First-principles data

unsupported 12-cation-layer (001) slab cleaved from ferroelectric o-ZrO$_{2}$ (Pca21), polar c axis, 27 Å² surface cell with 2 H$_{2}$O adsorbed per face and 1 H⁺ moved from the P+ face to the P− face by LDA on r2SCAN+rVV10 geometries (remark: not checked against measurements; rough, as the bare film leaves this phase) => energy change from the bare film (per cell, taking up H2O, negative if favorable) -8.382 eV
a free-standing (001) film of 2 cation layers cut from polar orthorhombic (Pca21) HfO2, polar axis c, 1×2 cell, with 1 × (O²⁻ added on the positive face and O²⁻ taken off on the negative face) per 52 Å² cell, faces named by its polarization as cut by LDA on r2SCAN+rVV10 geometries (remark: not checked against measurements; the film left that phase as it relaxed, and what it became depends on the search; rough, as the bare film leaves this phase) => energy change from the bare film (per pair of charges put on the faces, negative if favorable) -1.271 eV
a free-standing (010) film of 6 cation layers cut from polar orthorhombic (Pca21) Hf0.5Zr0.5O2, polar axis c, Hf and Zr in alternate planes, with 1 HF taken up on each face per 27 Å² cell by HSE06 on r2SCAN+rVV10 geometries (remark: not checked against measurements; the bare film is only metastable) => energy change from the bare film (per HF taken up, negative if favorable) -2.230 eV